## cubic ordered TiNiSi0.25Ge0.75 (space group P-43m)
r²SCAN+rVV10 results
remark: doubtful: it includes the strain energy of another functional's geometry
ΔH_mix relative to TiNiSi (F-43m) and TiNiGe (F-43m): -0.348 meV per atom